DFT results

HSE06 predicts that the W_Hf defect in HfO2 (space group Pca21) (charge +1, spin 1/2, about C1 symmetry, nucleus: Hf with 7 O at 2.02 to 2.24 Å, 3.39 Å from the atom with the most spin) (remark: hardly checked against measurements for such a metal; the electron may be partly the host's own; the isotropic part lacks core polarization) has a ¹⁷⁷Hf Fermi contact hyperfine interaction of 13.0 MHz and a ¹⁷⁷Hf anisotropic hyperfine parameter b (A∥ = a + 2b) of 0.62 MHz.